Simulation summary

Si: silicon with 1 F and 2 Si added, structure 3dae2d by PBEsol -> energy from the start -1.62 eV